c-elemental silicon, Mg at a substitutional site, charge +1, spin 3/2, about Td symmetry, nucleus: Si with 4 Si at 2.33 to 2.36 Å, 3.9 Å from the atom with the most spin, mean of 12 alike | HSE06 hybrid DFT (remark: the isotropic part lacks core polarization) | isotropic hyperfine interaction with the ²⁹Si nucleus 1.51 MHz | anisotropic HF interaction constant b for ²⁹Si (defined by A∥ = a + 2b) -1.18 MHz
β-trisilicon tetranitride, O interstitial defect next to an O interstitial defect, charge -1, spin 1/2, about C1 symmetry, nucleus: Si with 4 N at 1.72 to 1.74 Å, 2.61 Å from the atom with the most spin | PBEsol on HSE06 geometries (remark: the isotropic part lacks core polarization) | isotropic hyperfine interaction with the ²⁹Si nucleus -52.0 MHz | anisotropic HF interaction constant b for ²⁹Si (defined by A∥ = a + 2b) -4.72 MHz
4H-SiC in P63mc, Si on C's site next to interstitial H, 4H polytype, charge 0, spin 1/2, on the hexagonal site of C, about Cs symmetry, nucleus: Si with 3 C at 1.85 to 1.88 Å and 1 Si at 2.19 Å, 3.81 Å from the atom with the most spin | r2SCAN on HSE06 geometries (remark: this charge is never the stable one; the isotropic part lacks core polarization) | isotropic hyperfine interaction with the ²⁹Si nucleus -146 MHz | anisotropic HF interaction constant b for ²⁹Si (defined by A∥ = a + 2b) -22.8 MHz